Computed values

| Compound | System | Theory | Remark | Shortest O_ads–Zr_surf bond distance [angstrom] | Shortest Hf_ads–O_surf bond distance [angstrom] | Smallest H-acceptor separation among surface-donated O-H···O hydrogen bonds [angstrom] | Largest change in Hf–O bond distance upon adsorption [angstrom] | Largest change in C–O bond distance upon adsorption [angstrom] |
|---|---|---|---|---|---|---|---|---|
| Hf(OMe)4 adsorbed on hydroxylated monoclinic ZrO2(-111), with 4.5 bridging OH per nm² | coverage 0.75 × 10¹⁴ cm⁻², molecular state | r2SCAN+rVV10 | a bond of the surface opens | 2.17 | 2.13 | 1.80 | 0.227 | 0.027 |